[r²SCAN+rVV10] rock-salt RbF (Fm-3m): bulk modulus = 33 GPa; vs experimental value: bulk modulus 26.3 GPa (rocksalt, 298 K, isothermal, from compiled compressibilities)
[r²SCAN] NaLi2In4Rh5F30 (P-3): bulk modulus = 45 GPa